Q: What does HSE06 give for Sc₄PdPt₃Sb₄ (P-43m) (remark: doubtful: it includes the strain energy of another functional's geometry)?
A: The alloy formation enthalpy from the F-43m parent compounds ScPdSb and ScPtSb is 1.472 meV/atom.